{"formula": "BaW on amorphous Al2O3", "xc": "r2SCAN with HSE06 band edges", "remark": "a learned potential made the glass; doubtful", "hole barrier [eV]": 5.04}
{"formula": "monolayer MgI2 stacked on monolayer WTe2", "xc": "r2SCAN+rVV10 with HSE06 band edges", "electron barrier from the lower sheet into the upper [eV]": 1.04}
{"formula": "La0.5Y0.5ScO3/K0.5Ag0.5NbO3 on SrTiO3(001)", "xc": "a dielectric-dependent hybrid + SOC", "remark": "this method failed a lab check: barrier for electrons", "electron barrier from the first layer into the second [eV]": -3.21}
{"formula": "indium niobium oxide In2Nb2O7", "sg": "P1, triclinic", "xc": "r2SCAN", "net moment [μB per atom]": 0.00}
{"formula": "TaN(10-10) (P-62m) deposited on Bi3Se4(0001), fit 2", "xc": "r2SCAN+rVV10", "work of separation [J/m²]": 2.39, "shortest distance across [Å]": 2.41, "contact potential [eV]": -0.00874}
{"formula": "interface of Al0.5625Ga0.4375N with In0.25Al0.1875Ga0.5625N, strained to GaN (10−10)", "xc": "HSE06 + SOC", "electron barrier from the first layer into the second [eV]": -0.965, "calculated first layer's gap [eV]": 4.12, "calculated second layer's gap [eV]": 2.83}
{"formula": "AuSn(0001) deposited on KLaO2(0001)", "xc": "r2SCAN+rVV10", "remark": "this method failed a lab check: work of separation", "work of separation [J/m²]": 0.799}
{"formula": "Cd4OS3", "sg": "I-42m", "xc": "r2SCAN", "density [g/cm³]": 5.13, "energy above competing phases [meV/atom]": 51, "cohesive energy [eV/atom]": 2.87}
{"formula": "MgAu(110) deposited on HfSiS(001)", "xc": "r2SCAN+rVV10", "work of separation [J/m²]": 0.703, "shortest distance across [Å]": 2.53, "contact potential [eV]": -0.526}
{"formula": "FeSn(10-10) deposited on Au(111), fit 2", "xc": "r2SCAN+rVV10", "work of separation [J/m²]": 2.09, "shortest distance across [Å]": 2.74, "contact potential [eV]": -0.804}
{"formula": "InAs(110)/Nb interface", "xc": "r2SCAN with HSE06 band edges", "remark": "this method failed a lab check: a barrier's change between two contacts on one III–V crystal; this method failed a lab check: a barrier's change between two nitrides or other such compounds on Si or Ge", "electron barrier [eV]": -0.317, "hole barrier [eV]": 0.566}
{"formula": "YTaO4(001) deposited on WS2(0001)", "xc": "r2SCAN+rVV10", "work of separation [J/m²]": 0.323, "shortest distance across [Å]": 2.90, "interface dipole [eV]": 0.0893}